Calculated properties

Crystal  Case  Theory  Remark  Classical activation energy for hole capture at charge 0, from the CC diagram [eV]  Marcus-theory energy barrier to hole capture, initial charge 0 [eV]
monoclinic hafnia  Mn-for-Hf substitution (Mn_Hf), total spin moment of 4 μB in the +1 charge state and 3 μB in the 0 charge state  DD-r²SCAN  the spin is unsure; the host also self-traps holes; from an extrapolated curve; such barriers missed their lab check, and real ones can be far lower  0.00  0.01